Computed values

The initial uptake of MoCl5 after the inhibitor pyrrole (100 Pa; a full layer wherever it stays) on pristine Mo(110) compared with an amorphous Si3N4 surface carrying 4.3 NH2 and 4.3 NH groups per nm² (precursor at 10 Pa) was studied in transition-state theory on optB88-vdW//r2SCAN+rVV10 (no better than guessing on published processes) (remark: r2SCAN+rVV10 missed its lab check on sticking probabilities; first steps on ideal surfaces, not a film's selectivity; one patch of a glass that a learned potential made; the slab has a lower form; this approach missed its lab check on selectivity; uptake on Mo(110) is rough; uptake on Si3N4 is rough), where its log10 of the uptake selectivity for Mo(110) over Si3N4 (ratio of rates) at 250 °C equals 0.0.